1. AuInSb (space group P3m1, No. 156): hybrid DFT (HSE06) computed band gap Eg 0.0 eV
2. BaSrFe2O6 (space group P4/mmm), neutral Ba vacancy, 40-atom cell: MS-B86bl (remark: doubtful) net spin magnetic moment per cell 30.48 μB